Computed values

Task: estimate the rev-vdW-DF2 result for Bi₂TeY (Cmcm).
Answer: net magnetic moment μ 0.0 μB per atom